DFT results

DFT (PBEsol) predicts that InAg3Ba (#107) has a ΔEf of -0.20 eV atom⁻¹.

RPA@r²SCAN predicts that SnSiC (#164) (remark: doubtful: it includes the strain energy of another functional's geometry) has a ΔEf of 0.55 eV atom⁻¹.

r2SCAN meta-GGA gives PdPt6Ti (#123) a lowest Γ-point phonon frequency excluding acoustic modes (imaginary reported as negative) of 86.20 cm⁻¹.

DFT (PBEsol) predicts that base-centered orthorhombic (BCO) TiNi (-0.5% equibiaxial strain in (001)) has a computed E_gap of 0.00 eV. When unstrained TiNi (phase not stated) is measured, the band gap is 0 eV (metallic, no gap).